DFT results

crystal  case  method  remark  result
α-cristobalite SiO2(101) with 4.9 single silanols per nm²  band of the symmetric C-H stretch of CH3 bonded to O (2 modes per cell) at the reacting site after the step O-H* + SiPh(OMe)3 → O-SiPh(OMe)2* + MeOH, 1.6 nm² cell  PBEsol  not checked against measurements; the product may have lower forms  IR band intensity per simulation cell (electric field along the surface normal) 49 km/mol
silicon (001) (clean, 2x1 reconstruction)  band of the Si-H stretch of SiH2 bonded to C and Ge (2 modes per cell) at the reacting site after the step SiH3CH3(g) → SiH2CH3* + H* (at the two atoms of one dimer (bare Si and bare Ge)), slab model with a cell area of 2.4 nm²  PBEsol  not checked against measurements; the product may have lower forms; rough, from few k-points  I$_{IR}$ per cell (in-plane, x + y) 210 km/mol
AlN(10-10), with one NH2 on each top Al and one H on each top N  band of the symmetric N-H stretch of NH2 bonded to Al and Hf (one mode per cell) at the reacting site after the step N-H* + HfCl4 → N-HfCl3* + HCl, 0.9 nm² cell  r²SCAN+rVV10  not checked against measurements; noisy force constants; the product may have lower forms  IR band intensity per simulation cell (electric field along the surface normal) 2.5 km/mol
ZnO(0001) (wurtzite, hydroxylated, bridging OH 5.6/nm²)  band of the Mo-O stretch of O bonded to Mo (one mode per cell) at the reacting site after the step O-H* + MoO2Cl2 → O-MoO2Cl* + HCl, slab model with a cell area of 1.1 nm²  PBEsol  not checked against measurements; the slab has an unscreened polarization field; the product may have lower forms  IR band intensity per simulation cell (electric field along the surface normal) 100 km/mol
hydroxylated m-HfO$_2$(001) surface at a bridging OH coverage of 7.6 nm⁻²  band of the bend of OH bonded to two Hf (mixed with the bend of OH bonded to three Hf; the 4th highest in wavenumber of 5 such; one mode per cell) at the reacting site after the step O-H* + HfCl4 → O-HfCl3* + HCl, slab model with a cell area of 1.1 nm²  PBEsol  not checked against measurements; the product may have lower forms; less sure, as it couples to atoms that were held  IR band intensity per simulation cell (electric field along the surface normal) 33 km/mol
β-Si$_3$N$_4$(0001) with 6.0 NH$_2$/nm² and 6.0 NH/nm²  band of the rock of NH2 bonded to Si (one mode per cell) at the reacting site before the step N-H* + SiH3(NiPr2) → N-SiH3* + HNiPr2, slab model with a cell area of 1.5 nm²  rev-vdW-DF2  not checked against measurements; less sure, as it couples to atoms that were held  IR band intensity per simulation cell (electric field along the surface normal) 0.1 km/mol
hydroxylated α-Al$_2$O$_3$(0001) surface with 15.3 bridging OH groups per nm²  band of the O-H stretch of hydrogen-bonded OH bonded to two Al (the lower in wavenumber of 2 such; one mode per cell) at the reacting site after the step O-H* + Hf(OMe)4 → O-Hf(OMe)3* + MeOH, slab model with a cell area of 1.4 nm²  PBEsol  not checked against measurements; the product may have lower forms; rough, from few k-points  I$_{IR}$ per cell (in-plane, x + y) 510 km/mol
dimerized Ge(100) slab (2×1 reconstruction, one terminal H per dimer atom)  band of the skeletal bend at Mo bonded to Cl, Ge and two O (one mode per cell) at the reacting site after the step Ge-H* + MoO2Cl2 → Ge-MoO2Cl* + HCl, slab model with a cell area of 1.3 nm²  r²SCAN+rVV10  not checked against measurements; this method's intensities are noisy on Si and Ge, and weak ones by twofold or more; the product may have lower forms  IR band intensity per simulation cell (electric field along the surface normal) 0.2 km/mol
bare Cu(111)  band of the C-C stretch of CH bonded to two C (mixed with the C-C stretch of CH bonded to two C and Cu; the 2nd highest in wavenumber of 3 such; one mode per cell) at the reacting site after the step aniline → NHPh* + H* (aniline dissociates at a bond to H), 0.9 nm² cell  r²SCAN+rVV10  not checked against measurements; the product may have lower forms  IR band intensity per simulation cell (electric field along the surface normal) 0.1 km/mol
clean AlAs(110)  band of the symmetric C-H stretch of CH3 bonded to C (3 modes per cell) at the reacting site after the step AsH2C(CH3)3(g) → AsHC(CH3)3* + H* (at two bonded surface atoms (bare Al and bare As)), slab model with a cell area of 1.4 nm²  r²SCAN+rVV10  not checked against measurements; the product may have lower forms  IR band intensity per simulation cell (electric field along the surface normal) 45 km/mol